Computed values

Formula	Space group	Case	Theory	Mean density of states in a window of roughly ±0.4 eV centred on EF [states/eV per atom]
AgSbTe2	P-3m1	-	DFT (PBEsol)	0.478
B2 PdAl	Pm3̄m	point defect Pt_Al, 1 out of 16	rev-vdW-DF2	0.300
Ba₂CaAu	P4/mmm	point defect Cu_Au, 1 out of 8	DFT (PBEsol)	1.023
VWCr₂	Fm3̄m	point defect v_V⁰, 32-atom supercell	r2SCAN meta-GGA	0.795